Simulation summary

Crystal  Symmetry  Case  Method  Remark  Result  expt.
trigonal Rh2LaO6  P-31m  under biaxial strain of +1.2% in the (10-10) plane  MACE-MPA-0 (machine-learned potential)  -  volume 14 Å³/atom  -
rhombohedral Cu4MgP2  R-3m  +2% [11-20] uniaxial strain, lateral dimensions fixed  DFT-PBEsol  -  density of states within about 0.2 eV of the Fermi level 0.150 states/eV per atom; energy relative to the unstrained cell 2.947 meV/atom; uniaxial stress, positive in tension 3.624 GPa  -
rhombohedral HgSnPb3Te5  R3m  -  PET-OMat-S (machine-learned potential)  without LO-TO splitting  highest zone-center phonon frequency 121 cm-1  -
MnNi5Ag6  Immm  -  SevenNet-0 (machine-learned potential)  -  bulk modulus 124 GPa  -
orthorhombic PtMn5  Cmmm  -  MACE-MPA-0 (machine-learned potential)  -  formation energy -0.1 eV/atom  -
SrMg2Hg2  I4/mmm  +1.6% biaxial strain in the (100) plane  hybrid DFT (HSE06)  -  theoretical band gap 0.0 eV  -
body-centered cubic tin  -  -  DFT (r2SCAN)  -  density 7.350 g/cm³; mean distance to the nearest neighbour 3.266 Å; lattice constant a 3.771 Å; shortest distance from Sn to another atom 3.266 Å  Sn (white tin, I41/amd): density 7.29 g/cm³ (288 K)
AgAl5  P4/mmm  -  MS2  -  density of states within about 0.2 eV of the Fermi level 0.350 states/eV per atom  -